First-principles data

r²SCAN gives V_O–F complex near the a-Al2O3/a-SiO2 interface (0.5 angstroms inside the Al2O3 (amorphous) from interface 2) (remark: one site in one model; shallow levels aren't counted) a stable charge state q at EF = EV (amorphous Al2O3) of 1 e and a stable charge state with the Fermi level at the conduction band minimum of a-Al2O3 of -1 e.